Computed values

Calculations on the (110) surface of sulvanite-type Cu3VSe4 (terminated by a half layer of Cu2Se2, with CuVSe2 beneath, from the bulk band edges) with r2SCAN yield an EA of 3.6 eV. Calculations on the (100) surface of half-Heusler ScNiSb (F-43m) (Ni-terminated, with ScSb beneath, from the bulk band edges) with HSE06 yield an EA of 3.3 eV. Calculations on the (101) surface of chalcopyrite ZnSiSb2 (terminated by a half layer of Sb, with Zn, Sb and Si beneath, from the bulk band edges) with r²SCAN+rVV10 yield an EA of 3.6 eV. Calculations on the (210) surface of Al4SbAs3 (P-43m) (Al-terminated, with 2 As beneath, from the bulk band edges) with r²SCAN+rVV10 yield an EA of 4.2 eV. Calculations on the (001) surface of Ba2SrWO6 (I4/m) (ending in O over 2 Ba, from the bulk band edges) with HSE06 yield an EA of 0.6 eV. In the lab, Sb2Se3 (Pnma) shows an electron affinity of 4.15 eV. Calculations on the (010) surface of Sb2Se3 (P2_1/c) (Se-terminated, with Se and 2 Sb beneath, from the bulk band edges) with HSE06 yield an EA of 4.1 eV. With r2SCAN, we obtain for the (001) surface of Y3SbO7 (Cmcm) (terminated by 2 O, with YSb beneath, from the bulk band edges) an EA of 2.1 eV. Calculations on the (100) surface of YIrO4 (P2_1/c) (O-terminated, with Y, O and IrO beneath, from the bulk band edges) with r2SCAN yield an EA of 4.4 eV.